Simulation summary

According to HSE06-D3(BJ)//r²SCAN+rVV10, the reaction Sn(NH2)2* + 2 F* → Sn vacancy + SnF2(NH2)2(g) at a top Sn atom (originally bonded to 6 F) on SnF4(001) slab (A = 1.65 nm² per surface cell) (remark: not checked against measurements) has a desorption energy of the etch product of 4.78 eV.
At the r²SCAN+rVV10 level, the band of the symmetric N-H stretch of weakly hydrogen-bonded NH2 bonded to Si (5 modes per cell) at the reacting site before the step Ru(dmbd)(CO)3 → Ru(dmbd)(CO)2* + CO (dmbd = 2,3-dimethylbutadiene) on β-Si3N4(0001) with 6.0 NH2/nm² and 6.0 NH/nm² (A_cell = 1.5 nm²) (remark: such values missed their lab check in r2SCAN+rVV10; rough for a hydrogen-bonded group) shows an anharmonic wavenumber (Morse estimate) of 3339 cm-1.
According to PBEsol ΔSCF on HSE06 geometries, an O atom (bonded to 3 Al at 1.77 to 2.00 Å; 2.2 Å from the defect's centre; 5.4 Å into the amorphous Al2O3 from the other interface) at an O vacancy (charge +2; 5.1 Å into the amorphous Al2O3 from the interface) in a stack of amorphous Al2O3 on amorphous InGaZnO4 (remark: atoms' shifts narrowly missed their lab check; one small model of the interface; includes a wider rearrangement of the stack) has a core-level O 1s binding-energy shift (relative to the mean line inside the amorphous Al2O3 without the defect) of 1.01 eV, an initial-state part of the O 1s shift (relative to the mean line inside the amorphous Al2O3 without the defect) of 1.11 eV and a final-state (screening) part of the O 1s shift (relative to the mean line inside the amorphous Al2O3 without the defect) of -0.10 eV.
According to RPBE//rev-vdW-DF2, the reaction SiHCl3* → SiHCl2* + Cl* on Si-terminated IrSi(011) (axes b < a < c) precovered with 2.5 CH2CHCH2 per nm² (lateral cell area: 1.57 nm²) (remark: not checked against measurements) has a reaction energy (each species adsorbed separately) of -0.18 eV.
At the r²SCAN+rVV10 level, the band of the bend of OH bonded to Si (mixed with the Si-O stretch of OH bonded to Si; motion of the slab's own bonds; the higher in wavenumber of 2 such; 4 modes per cell) at the reacting site before the step O-SiMe3* + Al2Me6 → O-Al2Me5* + SiMe4 (earlier: SiMe3(NMe2) binds at O-H and loses NMe2 as HNMe2) on (101)-oriented alpha-cristobalite SiO2 with 4.9 Q3 Si-OH surface sites per nm² (A_cell = 1.6 nm²) (remark: not checked against measurements) shows an infrared intensity (per cell, field normal to the surface) of 15 km/mol.
At the r²SCAN level, an O vacancy near the interface of amorphous HfO2 on amorphous Al2O3 (3.0 Å into the amorphous HfO2 from interface 1, at a site bonded to 3 Hf, Fermi level at the VBM of amorphous HfO2, against O2 molecules) (remark: one site in one model; not converged with the cell's size; a lower structure may be missing; not checked against measurements) shows a formation energy (charge +2) of -0.06 eV.
According to GGA-PBEsol, a self-supporting film (orientation (111), thickness 1.13 nm) of cubic Pt (platinum) (Fm-3m, no. 225) (thickness: 5 atomic layers, adsorbate: N (ordered, top side only), coverage: 7.5 atoms/nm²) (remark: the adsorbed layer is unstable against desorbing as molecules) has a relaxed interlayer spacing (layers 1 and 2 from the top) of 2.339 Å, a relaxed interlayer spacing (layers 2 and 3 from the top) of 2.274 Å and a relaxed interlayer spacing (layers 3 and 4 from the top) of 2.256 Å.
At the optB88-vdW//rev-vdW-DF2 level, the elementary step SiCl2F2* → SiCl2F* + F* at the Si/Ti-terminated (0001) surface of Ti5Si3 (remark: not checked against measurements; the program warned about an electronic state) shows a reaction energy (each species adsorbed separately) of -1.46 eV.
According to r²SCAN, an extra Ti atom in hydrogenated amorphous silicon nitride (SiN:H) with 20% H (charge +1, mean over cells) (remark: the glass is a bond-switching model; charge or spin leaves the guest in some cells) has a Bader charge of Ti (at the transition state of migration) of 1.53 e, a net spin moment (at the transition state of migration) of 1 μB, a distance from Ti to its nearest atom (at the transition state of migration) of 1.97 Å and a strain energy of the glass (at the transition state of migration) of 4.36 eV.
At the rev-vdW-DF2 level, atomic S on the Si-terminated hexagonal MoSi2(10-11) surface (1.4 S atoms/nm², most stable site) shows a height of S above the clean surface's top atoms of 0.98 Å, a distance from S to the nearest Si of 2.24 Å, a distance from S to the nearest Mo of 2.52 Å and a Bader charge of S of -1.07 e.
According to HSE, Pt on Mo's site in 2H-MoSe2 (P63/mmc) (with the pure elements as reservoirs) (remark: a hybrid suits this metal reservoir poorly; not checked against measurements) has a formation energy with Fermi level in mid gap of 3.80 eV, a most stable charge with Fermi level in mid gap of -1 e, a formation energy with Fermi level at valence band top (charge +1) of 3.68 eV, a formation energy with Fermi level at valence band top (charge 0) of 3.82 eV, a formation energy with Fermi level at valence band top (charge -1) of 4.50 eV and a formation energy with Fermi level at valence band top (charge -2) of 5.76 eV.
At the PBEsol with a finer k-mesh on r²SCAN+rVV10 geometries level, a shorted capacitor of polar (Pca21) Hf0.5Zr0.5O2 (001) between W(110) electrodes (8 cation planes thick, ordered alloy, bcc W strained to fit the film, abrupt single-domain model, polarization counted from cubic fluorite, with V in place of all the outermost cations and 1/2 O added for each outermost cation at its top interface, polarized away from the top interface) (remark: the same calculation in HSE06 missed its lab check; sensitive to spin) shows an electron barrier (interface that the polarization points away from) of 1.74 eV, an electron barrier (interface that the polarization points toward) of 1.74 eV, a hole barrier (interface that the polarization points away from) of 2.34 eV and a hole barrier (interface that the polarization points toward) of 2.34 eV.
At the PBEsol on r²SCAN geometries level, the recoil ejection of Cl from the surface of surface obtained by adding 15.9 Cl atoms per nm² to bare Ru(0001) (primary knock-on atom Cl in the topmost position, 1 Cl–Ru bond to the slab, directed along the normal toward vacuum, 0.76 nm² cell, 0 K) (remark: the same calculation in r2SCAN missed its lab check on differences between elements' cohesive energies) shows a frozen-atom removal energy (to take neutral Cl far away with every atom frozen) of 3.21 eV.
According to rev-vdW-DF2, gaseous Ga2(C7H10F6NO2)2(Me)4 (C7H10F6NO2 has SMILES COCCNCC([O-])(C(F)(F)F)C(F)(F)F) (derived from a hypothetical crystal (space group P21/c, 2 formula units per primitive cell) with the packing of the In analogue) (remark: the molecule's bonds changed as the crystal relaxed, so its structure may be wrong) has a lowest harmonic wavenumber of 12 cm-1.
According to r²SCAN, La,Cl-codoped t-ZrO2 (P42/nmc) with 6.25% La on the cation sublattice and 3.12% Cl on the anion sublattice (no applied stress, one SQS realization with cell contents Zr30La2O62Cl2) (remark: the same calculation in r2SCAN+rVV10 missed its lab check; the tetragonal cell is distorted, and is tetragonal only on average) has an energy relative to the polar Pca21 phase of 16.0 meV per formula unit.
At the rev-vdW-DF2 level, the reaction SiOC(CH3)(CHC(CH3)(O))* → acac* + Si* on Co/Si-terminated CoSi2(110) (acac: acetylacetonate) (remark: not checked against measurements) shows a reaction energy (each species adsorbed separately) of -0.24 eV.
At the HSE06 on r²SCAN geometries level, an In atom (bonded to 5 O at 2.08 to 2.17 Å) in a-In-Ga-O (cation ratio In:Ga = 1:1) (melt-quench model no. 8, without defects) (remark: such values missed their lab check, which had only other elements; a learned potential made the glass) shows a quadrupole coupling C_Q of ¹¹⁵In of 180 MHz.
According to r²SCAN+rVV10, wurtzite BeO with 41.7% Zn on the cation sublattice (cell relaxed to zero stress, single Be28Zn20O48 SQS, all units switched together via the layered hexagonal phase) (remark: this method missed its lab check; real films switch at far lower fields) has an intrinsic coercive field from the path's steepest slope (forward) of 36.1 MV/cm and an intrinsic coercive field from the path's steepest slope (backward) of 35.3 MV/cm.
At the PBE0-D3(BJ)/SMD//B3LYP-D4 level, the Hf-O bond-breaking reaction in wet etching of Hf silicate by aqueous HF (cluster model Hf(OH)3-OSi(OH)3) (plus 3 explicit H2O, etchant conc. 1 M, route beginning with attachment of the incoming group to the metal) (remark: this method missed its lab check; the change with temperature is unreliable; the metal has fewer neighbors than in many solids, so may react far more easily than its film; the metal may hold too few waters; ωB97M-V's barriers on metals are below measured ones; forms with a further bridge, which can be much lower, were left out) shows a log10 of the Eyring rate per bond in s⁻¹ (80 °C, 1 mol/L of etchant) of 3.8.
At the r²SCAN level, a Ga atom (bonded to 4 O; 2.96 Å from the defect) at an O vacancy with one H 2.8 Å away (charge -1; as H on metal; the missing O was bonded to 4 In; the metals nearest to the vacant site are In at 1.7 Å, In at 2.0 Å, In at 2.2 Å, In at 2.4 Å and Ga at 3.4 Å) in amorphous In-Ga-Zn oxide (In:Ga:Zn = 3:2:1) (remark: such values missed their lab check; a learned potential made the glass; it may ionize in a larger cell; metals trap two of the electrons, and in HSE06 such forms are almost never as stable as charge +1) shows a quadrupole coupling C_Q of ⁷¹Ga of 16.8 MHz and a field-gradient asymmetry η of 0.20.
At the r²SCAN on HSE06 geometries level, Mn on Ga's site next to interstitial N in wurtzite GaN (P63mc) (charge +1, spin 2, about Cs symmetry, nucleus: Ga with 4 N at 1.94 to 1.96 Å, 3.17 Å from the atom with the most spin, mean of 2 alike) (remark: a state with opposed spins is lower; not HSE06's ground state; the isotropic part lacks core polarization; in a test radical the isotropic part was over 25% off the all-electron value) shows an isotropic ⁶⁹Ga hyperfine coupling a of 16.2 MHz and an axial ⁶⁹Ga hyperfine coupling b (A∥ = a + 2b) of 1.22 MHz.
According to LAK on r²SCAN geometries, an O atom (bonded to 1 In and 3 Zn; 2.73 Å from the defect) (the lower in coupling of 2 such) at interstitial H (charge -1; as H on metal; nearest metals Zn at 1.6 Å, Zn at 1.9 Å, Zn at 2.1 Å, Zn at 3.0 Å and Zn at 3.1 Å) in a-In-Zn-O (cation ratio In:Zn = 1:5) (remark: such values missed their lab check; a learned potential made the glass; usually not the lowest form at this charge) has a quadrupole coupling C_Q of ¹⁷O of 1.92 MHz.
At the TASK level, interstitial H near the interface of SiO2 on relaxed Si0.25Ge0.75(001) (d = 1.0 Å into a-SiO2 (interface 2), coordination 1 Ge + 1 Si for charge +1 and 1 Si for charge -1) (remark: one site in one model; a metastable level in HSE06; the same calculation in HSE06 missed its lab check) shows a transition level above valence band of Si0.25Ge0.75 (+1/0) of 0.36 eV.
According to B3LYP-D4/C-PCM, the intermediate minimum along the reaction coordinate for Ti–O scission by HF in the water-solvated TiO2 model cluster Ti(OH)F2-OTi(OH)3 (3 further explicit waters, etchant at 1 mol/L, a path on which the metal first binds the new group; at this point: with the bond whole and a new group other than water on the metal) has a Ti-O distance (bond to the leaving group) of 1.740 Å.
At the r²SCAN level, the N–N complex (N_O–N_O) in monoclinic hafnia (P21/c, no. 14) (O sites with 3 Hf ligands, mean bond length 2.08 Å, and 3 Hf ligands, mean bond length 2.08 Å, net spin moment 1 μB when the charge is +3 and 2 μB when it is +2, metastable geometry at charge +2) (remark: it has rearranged away from the named sites; the host also self-traps holes; such barriers missed their lab check, and real ones can be far lower) shows a Marcus capture barrier (hole capture at charge +2) of 0.01 eV.
According to PBEsol on HSE06 geometries, Rh on Zn's site in wurtzite ZnO (P63mc) (charge +2, spin 1/2, about Cs symmetry, nucleus: O with 1 Rh at 1.93 Å and 3 Zn at 2.00 to 2.09 Å, 1.93 Å from the atom with the most spin, mean of 2 alike) has an isotropic ¹⁷O hyperfine coupling a of -27.8 MHz, an axial ¹⁷O hyperfine coupling b (A∥ = a + 2b) of -20.2 MHz, a quadrupole coupling eQVzz/h of ¹⁷O of 4.71 MHz and a net spin on the atom (in its Voronoi cell) of 0.123 electrons.
At the GGA-PBEsol level, interstitial O next to a vacancy of Nb in NbSi2 (P6222) (remark: not checked against measurements) shows a formation energy relative to that of O's most stable site (extreme Nb-rich limit, where a native defect costs no energy) of 3.53 eV, a formation energy relative to that of O's most stable site (extreme Si-rich limit, where a native defect costs no energy) of 0.00 eV and a formation energy relative to that of O's most stable site (chemical potentials midway between their two extremes) of 1.06 eV.
At the HISS + one-dimensional multiphonon theory with HSE06 coupling level, the vacancy–O complex (V_As–O_As) in zinc-blende gallium arsenide (F-43m, no. 216) (total magnetization (μB): 0 for q = 0, 1 for q = -1) (remark: one charge is never the lowest (negative U); the same atoms are lower as another defect; such values missed their lab check badly, and real capture can be far faster) shows a direct multiphonon capture cross-section at 300 K (electron capture at charge 0) of 1.6e-15 cm².
At the rev-vdW-DF2 level, the decomposition CH3NH2* → CH3* + NH2* on θ-CuAl2(101) with Al/Cu termination (remark: this method missed its lab check) shows an activation barrier from the adsorbed reactant of 1.69 eV and an energy of the transition state relative to the gas-phase reactant of 0.63 eV.
According to r²SCAN molecular dynamics, the recoil ejection of H from the surface of clean Si(100)-p(2×2) buckled-dimer surface after addition of 6.8 H atoms per nm² (single recoil event of 3.707 eV, outermost H knocked outward at 0° to the surface normal, 1 H-Si bond to the substrate, 1.18 nm² supercell at 0 K) has a force pulling the H back (at 2.13 fs) of 2.88 eV/Å, a force pulling the H back (at 4.92 fs) of 2.37 eV/Å, a force pulling the H back (at 9.08 fs) of 0.81 eV/Å and a force pulling the H back (at 15 fs) of 0.34 eV/Å.
At the LAK with a full core hole on r²SCAN geometries level, an O atom (neighbours In at 2.05 Å (which has 4 O), In at 2.20 Å (6 O), In at 2.45 Å (6 O), In at 2.49 Å (6 O); 2.19 Å from the defect) at an O vacancy (charge +2; the missing O was bonded to 2 In and 2 Zn; nearest metals In at 2.2 Å, Zn at 2.2 Å, In at 2.3 Å, Zn at 2.8 Å and Zn at 3.4 Å) in amorphous In-Zn oxide (In:Zn = 1:2) (1 eV broadening, energy scale calibrated to ZnO's measured peak) (remark: such values missed their lab check; a learned potential made the glass) shows an onset of the O K-edge absorption (where the cross-section reaches 0.25 Mb) of 530.11 eV, a centroid of the O K-edge absorption (over 528 to 548 eV) of 537.88 eV, a peak energy of the O K-edge absorption (1st of 2 peaks) of 533.0 eV and a peak energy of the O K-edge absorption (2nd of 2 peaks) of 538.4 eV.
According to HSE, the H–N complex (H_i–N_B) in h-boron nitride (at the measured lattice, charge -2, spin 1/2, about C1 symmetry, nucleus: B with 3 N at 1.43 to 1.44 Å, 2.39 Å from the atom with the most spin) (remark: in a test radical the isotropic part was over 25% off the all-electron value) has an isotropic ¹¹B hyperfine coupling a of 29.5 MHz and an axial ¹¹B hyperfine coupling b (A∥ = a + 2b) of 5.59 MHz.